Q: What does PET-OMat-S (machine-learned potential) give for Zr₂RuNiSi₂ (space group R3̄m)?
A: The elastic constant C44 is 61.85 GPa, the Poisson's ratio (Hill) is 0.354, the longitudinal sound velocity v_l (polycrystalline) is 5.490 km s⁻¹, the S-wave velocity of the polycrystalline material is 2.610 km s⁻¹ and the θ_D from elastic constants is 335.8 K.